At the DFT (PBE) level, Hg2PbSe6Zn3 (space group No. 8) shows a lattice constant a of 15.32 Å, a lattice constant b of 4.165 Å, a lattice constant c of 11.26 Å and a β of the conventional cell of 111.9 °.
At the MACE-MPA-0+D3(BJ) (machine-learned potential) level, Ti substituting for Bi (TiBi) (site 1 of 2) in ordered BiGa0.5Al0.5O3 (space group No. 146) (1 in 8) shows a substitution energy of -3.01 eV.
According to DFT (PBEsol), the (11-20) surface of Ga2NAs (space group P3m1) (3.6 Å film) has an electron affinity of 3.29 eV.
According to DFT (PBEsol), HfCo2 (space group Fd-3m) (remark: doubtful) has a spin polarisation near the Fermi level of -4.72 % and a largest spin moment on one atom of 0.104 μB.